Simulation summary

## Ba2TeO5 (Pnma), element: Te
r²SCAN+rVV10, harmonic results
one-dimensional root-mean-square displacement of tellurium at 298 K from dispersion-corrected r2SCAN: 0.061 angstrom

## Sc2SbTe (R-3m), element: Te
r²SCAN+rVV10, harmonic results
one-dimensional root-mean-square displacement of tellurium at 298 K from dispersion-corrected r2SCAN: 0.09 angstrom

## ordered Mg0.2Cd0.8Te (I-4), element: Te
r²SCAN+rVV10, harmonic results
one-dimensional root-mean-square displacement of tellurium at 298 K from dispersion-corrected r2SCAN: 0.14 angstrom